First-principles data

Compound; Symmetry; Functional; Result
Cr1 Mo2 O8 Tl1; Pnma, orthorhombic; r2SCAN+U; "mean Bader effective charge QB of Tl 0.85 e; mean Bader effective charge QB of Cr 2.00 e; mean Bader effective charge QB of Mo 2.77 e; mean Bader effective charge QB of O -1.05 e"
Ge1 In2 Pd1 Sr1; I4mm, tetragonal; r2SCAN; "mean Bader effective charge QB of Sr 1.41 e; mean Bader effective charge QB of Pd -0.97 e; mean Bader effective charge QB of In 0.20 e; mean Bader effective charge QB of Ge -0.84 e"
Na6CrP4; P63mc; r2SCAN; "mean Bader effective charge QB of Na 0.82 e; mean Bader effective charge QB of Cr 0.91 e; mean Bader effective charge QB of P -1.46 e"
Y3Pt4Ga2; C2/m; r2SCAN; "mean Bader effective charge QB of Y 1.81 e; mean Bader effective charge QB of Pt -1.49 e; mean Bader effective charge QB of Ga 0.26 e"
Mo2Pd4Pt3; P-1; r2SCAN; "mean Bader effective charge QB of Mo 1.05 e; mean Bader effective charge QB of Pd -0.15 e; mean Bader effective charge QB of Pt -0.50 e"
Cl5 Ge2 K1; I4/mcm, tetragonal; r2SCAN+rVV10; "mean Bader effective charge QB of K 0.88 e; mean Bader effective charge QB of Ge 1.17 e; mean Bader effective charge QB of Cl -0.64 e"
Ag1 Au6 Pd1; P4/mmm, tetragonal; r2SCAN; "mean Bader effective charge QB of Pd 0.08 e; mean Bader effective charge QB of Ag 0.31 e; mean Bader effective charge QB of Au -0.07 e"
Br5 Hg1 Pt1; C2/c, monoclinic; r2SCAN+rVV10; "mean Bader effective charge QB of Hg 0.74 e; mean Bader effective charge QB of Pt 0.54 e; mean Bader effective charge QB of Br -0.26 e"
Pm3FeO6; Cmc21; r2SCAN+U; "mean Bader effective charge QB of Pm 2.19 e; mean Bader effective charge QB of Fe 1.73 e; mean Bader effective charge QB of O -1.38 e"
Cr2 La2 N1 Si2; C2/m, monoclinic; r2SCAN; "mean Bader effective charge QB of La 1.49 e; mean Bader effective charge QB of Cr 0.61 e; mean Bader effective charge QB of Si -1.24 e; mean Bader effective charge QB of N -1.72 e"
I6 Sc1 Th1; P-31m, trigonal; r2SCAN+rVV10; "mean Bader effective charge QB of Sc 1.57 e; mean Bader effective charge QB of Th 2.10 e; mean Bader effective charge QB of I -0.61 e"
Cu2 Ge1 Ni1 O4; P2/m, monoclinic; r2SCAN+U; "mean Bader effective charge QB of Cu 0.59 e; mean Bader effective charge QB of Ni 1.32 e; mean Bader effective charge QB of Ge 2.49 e; mean Bader effective charge QB of O -1.25 e"